Calculated properties

In8 Mg3 Sr3 [Immm]; r2SCAN meta-GGA; interband ε_2 at 0.5 eV: 49; interband ε_2 at 0.75 eV: 34; interband ε_2 at 1 eV: 33; interband ε_2 at 1.25 eV: 38; interband ε_2 at 1.5 eV: 31; interband ε_2 at 2 eV: 29
Ga1 S3 Se2 Y6 [C2/m]; r2SCAN meta-GGA; interband ε_2 at 0.5 eV: 31; interband ε_2 at 0.75 eV: 11; interband ε_2 at 1 eV: 7.1; interband ε_2 at 1.25 eV: 8.1; interband ε_2 at 1.5 eV: 9.9; interband ε_2 at 2 eV: 7.5
TmZnSn2 [P4/nmm]; r2SCAN meta-GGA; interband ε_2 at 0.5 eV: 81; interband ε_2 at 0.75 eV: 34; interband ε_2 at 1 eV: 21; interband ε_2 at 1.25 eV: 16; interband ε_2 at 1.5 eV: 18; interband ε_2 at 2 eV: 25
Al1 B2 Mg2 Rh5 [P4/mbm]; r2SCAN meta-GGA; interband ε_2 at 0.5 eV: 63; interband ε_2 at 0.75 eV: 48; interband ε_2 at 1 eV: 27; interband ε_2 at 1.25 eV: 16; interband ε_2 at 1.5 eV: 14; interband ε_2 at 2 eV: 15
Nb1 Ru1 V2 [P4/mmm]; r2SCAN meta-GGA; interband ε_2 at 3 eV: 24; interband ε_2 at 5 eV: 11
Mg3 Ni2 Si1 [Fd-3m]; r2SCAN meta-GGA; interband ε_2 at 0.5 eV: 17; interband ε_2 at 0.75 eV: 35; interband ε_2 at 1 eV: 37; interband ε_2 at 1.25 eV: 34; interband ε_2 at 1.5 eV: 34; interband ε_2 at 2 eV: 25
Cu1 Pd5 Pt6 [Immm]; r2SCAN meta-GGA; interband ε_2 at 3 eV: 11; interband ε_2 at 5 eV: 4.3
Ge5 Pr2 Ru3 [Ibam]; r2SCAN meta-GGA; interband ε_2 at 0.5 eV: 44; interband ε_2 at 0.75 eV: 35; interband ε_2 at 1 eV: 28; interband ε_2 at 1.25 eV: 25; interband ε_2 at 1.5 eV: 18; interband ε_2 at 2 eV: 18
ordered HgTe0.75S0.25 [P-4m2]; r²SCAN+rVV10; interband ε_2 at 0.5 eV: 4.4; interband ε_2 at 0.75 eV: 4.3; interband ε_2 at 1 eV: 4.4; interband ε_2 at 1.25 eV: 5.0; interband ε_2 at 1.5 eV: 4.9; interband ε_2 at 2 eV: 10
Au1 Lu1 Si1 [P-6m2]; r2SCAN meta-GGA; interband ε_2 at 3 eV: 13; interband ε_2 at 5 eV: 9.5
Au1 Ba2 Ge3 Pt4 [P-4m2]; r2SCAN meta-GGA; interband ε_2 at 0.5 eV: 64; interband ε_2 at 0.75 eV: 43; interband ε_2 at 1 eV: 28; interband ε_2 at 1.25 eV: 19; interband ε_2 at 1.5 eV: 18; interband ε_2 at 2 eV: 12
Ga1 La1 Ni1 Rh1 Sb1 [P4/nmm]; r2SCAN meta-GGA; interband ε_2 at 3 eV: 8.7; interband ε_2 at 5 eV: 7.4